With PBEsol+SOC, we obtain for Eu$_{2}$H$_{3}$I [P$\bar{3}$m1] a max. atomic spin moment m$_{s}$ of 6.585 μ_B and a largest orbital moment magnitude on any atom of 0.116 μ_B.